{"compound": "Nb₃Mo₂N₅", "space_group": "P-6m2", "method": "PBEsol", "density of electronic states g(E) within roughly 0.2 eV on either side of the Fermi level [states/eV per atom]": 0.413, "G_Hill [GPa]": 192.4, "aggregate Young's modulus Y (VRH) [GPa]": 488.4, "elastic tensor component C11 [GPa]": 616.6, "elastic tensor component C12 [GPa]": 184.2, "elastic tensor component C13 [GPa]": 208.9}